Computed values

## Hf9Ta7N24 (space group C2)
r2SCAN meta-GGA results
bulk modulus: 253 GPa

## chalcopyrite ZnGeAs2 (space group I-42d)
HSE06 hybrid DFT results
theoretical least direct gap: 1.12 eV
theoretical band gap with spin-orbit coupling: 1.03 eV
experimental value: band gap = 1.15 eV (chalcopyrite, 300 K), band gap = 1.15 eV

## Sc2VO5 (space group P1)
r2SCAN+U results
energy of a vacancy of O in a face: 3.63 eV

## Cs4Mg3As2S2 (space group Cccm)
HSE06+D3 results
volume: 30.2 Å³/atom

## weberite Ca2Sb2O7, (0 1 3) surface plane
r2SCAN meta-GGA results
remark: may be polar
surface energy: 1.73 J/m2

## Na2InGaGe4N8 (space group P-4)
r2SCAN+rVV10 results
magnetic moment: 0.00 μB/atom

## RbYHf2O6 (space group P21/m)
r2SCAN+rVV10 results
formation energy: -3.58 eV/atom

## HoPt8 (space group I4/mmm)
r2SCAN meta-GGA results
shear modulus: 78 GPa
Young's modulus: 211 GPa

## Ti2W2AlC3 (space group P63/mmc)
r2SCAN meta-GGA results
formation energy: -0.57 eV/atom

## MgAgSb (space group F-43m), (100) surface
RPBE results
adsorption energy of H by RPBE: 0.17 eV

## CsY2CuSe4 (space group Cmcm), (1 3 1) surface plane
r2SCAN+rVV10 results
surface energy: 0.60 J/m2

## InGaAs2 (space group P-42c)
r2SCAN meta-GGA results
formation energy: -0.41 eV/atom